Simulation summary

With rev-vdW-DF2, we obtain for the band of the antisymmetric Mo-Cl stretch of Cl bonded to Mo (one mode per cell) at the reacting site before the step O-MoCl4* + H2S → O-MoCl3(SH)* + HCl (earlier: MoCl5 binds at O-H and loses Cl as HCl) on α-cristobalite SiO2(101) slab bearing 4.9 single silanols (≡Si-OH) per square nanometer of surface (cell area 1.6 nm²) a bond length averaged over the stretching bonds of 2.253 Å.